Calculated properties

formula & case & theory & remark & charge state with minimum formation energy at the GaAs VBM [e] & stable charge state for the Fermi level at the GaAs conduction band minimum [e] \\
\hline
interstitial H near the interface of HfO2 on Ga-terminated GaAs(001) & 0.1 Å into the GaAs from interface 2, the lower cation-terminated (001) face of GaAs against HfO2, bonded to 1 O at charge +1, bonded to 1 Ga + 1 Hf at charge -1 & HISS & one site in one model; shallow levels aren't counted & 1 & -1 \\